Simulation summary

crystal  case  functional  remark  result
an N dangling bond (backed by two Si) with S in place of the N near the interface of SiO2 on Si3N4  4.4 Å into the amorphous Si3N4 from interface 1  TASK  one site in one model; shallow levels aren't counted  charge state stable throughout the band gap of amorphous Si$_3$N$_4$ 0.00 e
orthorhombic antipolar ZrO$_2$ (space group No. 61, Pbca) containing barium on 3.12% and molybdenum on 3.12% of its cation sites  σ = 0, single SQS configuration, Zr$_{30}$BaMoO$_{64}$  PBEsol  not checked against measurements  min(a$_{pc}$, b$_{pc}$, c$_{pc}$) 5.041 Å; intermediate axis length of the pseudocubic unit cell 5.092 Å; longest cell edge in the pseudocubic setting 5.261 Å